r²SCAN+rVV10 run on isolated manganese adatom on an unsupported 2H-MoS2 monolayer (remark: not checked against measurements) finished: binding energy of the free neutral atom to the sheet (positive if bound) = 1.14 eV